Q: What does PBEsol give for the Ti_{Mo}^{×} defect (site 4 of 4) in Mo7 Ti1 [P4/mmm, no. 123] (supercell size: 32 atoms, chemical potential limit: Mo-rich)?
A: The E_f is 0.55 eV.

Q: What does vdW-DF3-opt2 give for Sb substituting for Bi in BaPd4Bi2 [P42/mnm] (1 in 8)?
A: The DOS within ~0.4 eV of EF is 0.568 states/eV per atom.

Q: What does HISS give for C1 Mg1 N2 [R-3m, no. 166]?
A: The theoretical band gap Eg is 5.73 eV.

Q: What does LDA give for the Zn_{Mg} defect in Mg1 N3 Zr2 [Pnma, no. 62] (1 out of 8)?
A: The DOS within ~0.4 eV of EF is 0.169 states/eV per atom.

Task: estimate the PBEsol result for the Ag_{Cd} defect (next to 4 S) in Cd3 Mg2 S4 Te1 [I-4m2, no. 119] (1 out of 15) (remark: doubtful).
Answer: total spin magnetic moment of the cell 0.152 Bohr magnetons and largest on-site spin moment 0.018 Bohr magnetons

Q: What does r2SCAN+D3(BJ) give for At4 Hf1 [P-1, no. 2]?
A: The length of lattice vector a is 7.293 angstrom, the lattice constant b is 8.225 angstrom and the lattice parameter c is 8.225 angstrom.

Task: estimate the r²SCAN result for the Ne_{i}^{×} defect in Hf1 In1 Zr6 [P-6m2, no. 187] (24-atom simulation cell).
Answer: maximum host-atom displacement 0.267 angstrom

Q: What does PBEsol give for the Ge_{i}^{×} defect in As2 Fr2 Ge1 [C2/c, no. 15] (relative to the pure elements, supercell of 30 atoms)?
A: The E_f is 1.17 eV.

Q: What does PBEsol give for YCu2Ga2 [Fmmm]?
A: The DOS within ~0.4 eV of EF is 0.470 states/eV per atom.

Q: What does r²SCAN give for the V_{Cd}^{×} defect (next to 4 S) in Cd3 S3 Te2 Zn2 [I-4m2, no. 119] (30-atom simulation cell)?
A: The theoretical largest spacing between adjacent energy levels near the Fermi level is 1.437 eV and the theoretical energy gap between occupied and unoccupied states is 0.000 eV.

Measurements on undoped Cu2O (Pn-3m) find a band gap of 2.1 eV (direct).
Task: estimate the evGW0@r2SCAN result for the Cr_{Cu} defect in cuprite (Cu2O) (1 out of 16).
Answer: theoretical largest spacing between adjacent energy levels near the Fermi level 0.426 eV and theoretical energy gap between occupied and unoccupied states 0.426 eV

Q: What does r2SCAN+SOC give for the In_{Ge} defect (site 7 of 10) in C1 Ge5 Si1 [Imm2, no. 44] (x_In = 10%) (remark: doubtful)?
A: The DOS within ~0.4 eV of EF is 0.133 states/eV per atom.

Q: What does r²SCAN give for the Cl_{Se} defect in alpha-SnSe (x_Cl = 25%)?
A: The theoretical energy gap between occupied and unoccupied states is 0.000 eV.

Q: What does HSE06 give for the (100) surface of SrCuSeF [P4/nmm] (4.0 Å film)?
A: The ionization energy is 4.49 eV.

Q: What does PBEsol give for S2 Se1 Si1 Y4 [P2/m, no. 10]?
A: The bulk modulus is 87 GPa.

Q: What does HSE06 give for the V_{S}^{×} defect in S1 Se3 Zn4 [Cm, no. 8] (32-atom simulation cell)?
A: The average nearest-neighbor outward relaxation at the defect site is -0.185 angstrom and the maximum host-atom displacement is 0.594 angstrom.